monoclinic HfO₂, complex formed by a Ca-on-Hf substitution and a Zr-on-Hf substitution, charge -1, spin 1/2, about C1 symmetry, nucleus: Hf with 7 O at 2.03 to 2.27 Å, 3.99 Å from the atom with the most spin / DD-PBE0 on HSE06 geometries (remark: this charge is never the stable one) / integrated spin magnetization in the atom's Voronoi volume 0.006 electrons
(101) surface of α-cristobalite SiO₂ with a single-silanol density of 4.9 nm⁻², etch step (*O)SiF2(CH3) + HF(g) + NH3(g) → *OH + NH3(g) + SiF3(CH3)(g) (HF breaking the last Si-O back bond, with NH3 as the proton's relay), 1.63 nm² cell / HSE06-D3(BJ)//r2SCAN+rVV10 (remark: not checked against measurements) / overall reaction energy (isolated reactants to isolated products) 0.10 eV / reaction energy from separated reactants to separated products at the most favorable site found 0.03 eV / adsorbed product complex energy with respect to the isolated reactants -1.07 eV / energy cost of releasing both volatile products from the surface into the gas phase 1.16 eV